Computed values

When one impact of a neutral 5 eV F atom on bare Si(100), with buckled dimers (p(2×2)) (incident along the normal, aimed at a point 0.1 Å from the highest Si atom, on a line that passes 0.10 Å from Si at the top and 1.82 Å from Si 1.4 Å below the top, slab at 0 K) is calculated with r2SCAN meta-GGA (remark: not checked against measurements; one trajectory, not a mean), the lasting energy change (of the relaxed slab holding the F and whatever left it, at rest, over the untouched slab and the free projectile) is -4.51 eV.
We ran RPBE on r2SCAN geometries on one impact of a neutral 15 eV Ar atom on bare Ge(100) p(2x2) slab with tilted dimers (incident along the normal, aimed at a point 0.1 Å from the highest Ge atom, on a line that passes 0.10 Å from Ge at the top and 1.87 Å from Ge 1.6 Å below the top, slab at 0 K) (remark: not checked against measurements; the slab is thin for this impact; not converged with the k-mesh; one trajectory, not a mean) and found that its lasting energy change (of the relaxed slab and whatever left it, at rest, over the untouched slab and the free projectile) is 4.75 eV.
When one impact of a neutral 25 eV Kr atom on a-SiO<sub>2</sub> with F (reconstructed) (incident along the normal, aimed at a point 0.1 Å from the highest Si atom, on a line that passes 0.89 Å from F 0.8 Å above the top and 0.10 Å from Si 0.4 Å below the top, slab at 0 K) is calculated with r2SCAN meta-GGA (remark: not checked against measurements; one trajectory, not a mean; a learned potential made the glass), the lasting energy change (of the relaxed slab and whatever left it, at rest, over the untouched slab and the free projectile) is 5.54 eV.
We ran r2SCAN meta-GGA on one impact of a neutral 50 eV Ar atom on fluorinated monoclinic HfO<sub>2</sub>(-111) with 18.3 F per nm², after 4.6 exchanges per nm² of O for 2 F (incident along the normal, aimed at a point 0.1 Å from the highest Hf atom, on a line that passes 1.35 Å from F 1.2 Å above the top and 1.67 Å from F 1.0 Å above the top, slab at 0 K) (remark: not checked against measurements; a longer run might end differently; one trajectory, not a mean) and found that its lasting energy change (of the relaxed slab and whatever left it, at rest, over the untouched slab and the free projectile) is 3.40 eV.
When one impact of a neutral 50 eV Ar atom on β-Si<sub>3</sub>N<sub>4</sub> (0001) with 6.0 NH<sub>2</sub> and 6.0 NH per square nanometre, in which 6.0 NH<sub>2</sub> per square nanometre have been exchanged for Cl (incident along the normal, aimed at a point 0.1 Å from the highest Si atom, on a line that passes 1.00 Å from Cl 1.7 Å above the top and 0.10 Å from Si 0.1 Å below the top, slab at 0 K) is calculated with PBEsol on r2SCAN geometries (remark: not checked against measurements; an atom too slow to escape was removed all the same; one trajectory, not a mean), the lasting energy change (of the relaxed slab and whatever left it, at rest, over the untouched slab and the free projectile) is 10.01 eV.
When one impact of a neutral 50 eV Ar atom on chlorine-terminated Si<sub>0.5</sub>Ge<sub>0.5</sub> (100) in the 2×1 reconstruction with singly capped dimer atoms (incident at 55° from the normal, on a line that passes 1.64 Å from Cl 2.0 Å above the top and 1.44 Å from Cl 1.9 Å above the top, slab at 0 K) is calculated with RPBE on r2SCAN geometries (remark: not checked against measurements; a longer run might end differently; one trajectory, not a mean), the lasting energy change (of the relaxed slab and whatever left it, at rest, over the untouched slab and the free projectile) is 2.41 eV.
When one impact of a neutral 25 eV Xe atom on Mo(110)(2×1)-O at half-monolayer coverage, threefold-hollow sites (incident along the normal, aimed at a point 0.1 Å from the highest Mo atom, on a line that passes 1.77 Å from O 1.1 Å above the top and 1.78 Å from O 1.1 Å above the top, slab at 0 K) is calculated with PBEsol on r2SCAN geometries (remark: not checked against measurements; one trajectory, not a mean), the lasting energy change (of the relaxed slab and whatever left it, at rest, over the untouched slab and the free projectile) is 0.34 eV.